non-crystalline InGaZnO$_4$ formed by cooling at 270 kelvin per picosecond, O atom (bonded to 1 In, 1 Ga and 2 Zn; 3.72 Å from the defect) at an O vacancy holding two H (charge 0; as two H on metals; the missing O was bonded to 1 In, 1 Ga and 2 Zn; nearest metals Ga at 1.9 Å, Zn at 2.1 Å, Zn at 3.1 Å, In at 3.3 Å and In at 3.4 Å) by r2SCAN (remark: such values missed their lab check; a learned potential made the glass; includes a lasting rearrangement of the glass) → electric quadrupole coupling constant C_Q of the O-17 nucleus 3.77 MHz, quadrupolar asymmetry parameter η$_Q$ 0.64